crystal & space group & case & method & surface energy [J/m2] \\
\hline
AgCu$_{3}$F$_{9}$ & P2$_{1}$/m & (001)-oriented surface, terminated by 2 F, with Ag beneath & r2SCAN & 0.62 \\
ordered Sn$_{0.5}$Ge$_{0.5}$Te & Pnma & (001)-oriented surface, Ge-terminated, with Te beneath & r²SCAN+rVV10 & 0.12 \\
TiCuGa2 & P4/mmm & (111) surface, ending in TiCuGa2 over TiCuGa2 & r2SCAN & 1.67 \\
Zr$_{3}$Cu$_{4}$Si$_{6}$ & I4/mmm & (107)-oriented surface, Cu-terminated, with ZrSi beneath & r2SCAN & 1.66 \\
Mo$_{2}$Ir$_{3}$B$_{5}$ & Imm2 & (010)-oriented surface, terminated by half a plane of IrB, with Ir beneath & r2SCAN & 2.91 \\
Zr$_{3}$P & P4$_{2}$/n & (001)-oriented surface, terminated by Zr (out of ZrP), with P (out of ZrP), Zr, Zr, Zr, Zr, ZrP, ZrP and Zr beneath & r2SCAN & 1.87 \\
LaMg2ZnP3 & P63/mmc & (0001) surface, ending in half a plane of ZnP over Mg & r2SCAN & 1.09 \\
β-nickel diphosphate & - & (110)-oriented surface, terminated by 2 O, with Ni beneath & r²SCAN+U & 0.61 \\